{"compound": "substrate-free ZrO2 film 6 cation layers thick, cut parallel to the (001) plane of the antipolar Pbca crystal", "system": "indices for (a, b, c) = (10.1, 5.3, 5.1) Å, 2 HF(ads) per 53 Å² on each side", "method": "PBEsol on r2SCAN+rVV10 geometries", "remark": "not checked against measurements", "surface energy (mean of both faces, relative to the crystal and free HF at 0 K) [J/m²]": 0.14, "energy relative to the bulk monoclinic (P21/c) phase and free HF at 0 K [meV per cation]": 79.3, "energy of the crystal that it was cut from relative to the bulk monoclinic (P21/c) phase [meV per cation]": 41.0}